First-principles data

Al2O3 on the As-terminated (001) face of In0.5Ga0.5As, Al atom (bonded to 1 F at 1.78 Å and 4 O at 1.79 to 2.04 Å; bonded to the added F; 2.8 Å into the amorphous Al2O3 from the interface) at a regular As-As bond with added F (charge -1; 0.2 Å into the In0.5Ga0.5As from the interface) in a stack
functional: DFT-HSE06
remark: one small model of the interface; the alloy is an ordered stand-in; the passivant doesn't stay bonded at the defect
intrinsic-atomic-orbital (IAO) charge of Al (ground state): 1.38 e